Simulation summary

* InAs(110) (F-43m) with a Cu2GeS3(010) (Cc) overlayer: r2SCAN+rVV10 work of separation per unit area 0.63 J m-2, minimum atom–atom distance between film and substrate 2.30 Å, interface dipole Δ 0.88 eV